DFT results

Q: What does DFT-r2SCAN give for CsAuAs (Cmce)?
A: The density is 6.01 g/cm³, the energy above competing phases is 68 meV/atom and the cohesive energy is 2.86 eV/atom.

Task: estimate the DFT-HSE06 result for LiTl2LuF6 (R-3m, no. 166).
Answer: formation energy -3.0 eV/atom

Q: What does DFT-r2SCAN give for SrAlGe (P-6m2)?
A: The net magnetic moment is 0.0 μB/atom.

Q: What does r2SCAN+rVV10 give for BaZn2GeAs (I4mm, no. 107)?
A: The volume is 23 Å³/atom.

Q: What does DFT-r2SCAN give for Be3OF4 (Amm2, no. 38)?
A: The formation energy is -3.3 eV/atom.

Task: estimate the DFT-r2SCAN result for MnVO3 (Im-3, no. 204).
Answer: largest atomic moment 4.53 μB, magnetisation 0.82 T, size of the spin polarisation at Fermi level 100 % and lead of parallel spins over the best other order -17 meV per magnetic atom

Task: estimate the DFT-r2SCAN result for FePdF5 (P-1).
Answer: volume 13 Å³/atom

Task: estimate the r2SCAN+U result for MnCrO4 (P2/c).
Answer: largest atomic moment 2.70 μB, magnetisation 1.05 T, size of the spin polarisation at Fermi level 100 % and lead of parallel spins over the best other order 10 meV per magnetic atom
Experimentally, Mn0.5Cr0.5O2 (alloy, orthorhombically distorted rutile, CaCl2 type, Pnnm) has a saturation moment per atom of 0.107 μB.

Task: estimate the DFT-PBE result for double perovskite La2MgTiO6.
Answer: density 5.92 g/cm³, energy above competing phases 8 meV/atom and cohesive energy 6.65 eV/atom

Q: What does rev-vdW-DF2 give for Ba2Cu2ThSe5 (C2/m, no. 12)?
A: The formation energy is -1.5 eV/atom.

Q: What does DFT-PBE give for Rb2BaBr4 (I-42d, no. 122)?
A: The formation energy is -2.0 eV/atom.

Q: What does r2SCAN+rVV10 give for LiAlC (P63mc, no. 186)?
A: The net magnetic moment is 0.0 μB/atom.

Task: estimate the DFT-r2SCAN result for Rb5BiCrO3 (P21/m, no. 11).
Answer: volume 34 Å³/atom

Task: estimate the DFT-r2SCAN result for Li4MnOCl4 (Cm, no. 8).
Answer: calculated band gap 1.5 eV

Task: estimate the r2SCAN+U result for MnVF8 (C2/m, no. 12) (remark: the magnetic order is undecided).
Answer: net magnetic moment 0.4 μB/atom

Task: estimate the r2SCANh result for Tl2PbGeSe4 (I-42m, no. 121).
Answer: calculated band gap 1.6 eV